{"formula": "polar orthorhombic Hf0.5Zr0.5O2 (space group Pca2_1) with 3.12% of the cations replaced by Si and 3.12% by Ce", "case": "at zero stress, one Hf15Zr15SiCeO64 SQS realization, spatially uniform switching, roles of polar and spacer layers exchanged", "xc": "r²SCAN+rVV10", "remark": "another path to the same state is lower", "volume per cation at the transition state [Å^3]": 35.60, "calculated band gap (at the transition state) [eV]": 2.5}
{"formula": "polar orthorhombic (Pca21) HfO2 with Sc on 6.25% of the cation sites and compensating vacancies on 1.56% of the O sites", "case": "epitaxially strained to the (001) plane of the polar phase at -1% biaxial strain, in its own lowest-energy orientation, single Hf30Sc2O63 SQS", "xc": "r²SCAN+rVV10", "cell volume normalized per cation site [Å^3]": 32.68, "σ∥ (mean in-plane stress, tensile positive) [GPa]": -4.9}
{"formula": "planar-constrained hexagonal h-Al0.67Sc0.33N with 2.08% of the cations replaced by Ca and 2.08% by Ti", "case": "fully relaxed, single Al30Sc16TiCaN48 SQS", "xc": "r²SCAN+rVV10", "cell volume normalized per cation site [Å^3]": 22.11, "lattice parameter ratio c/a": 1.245}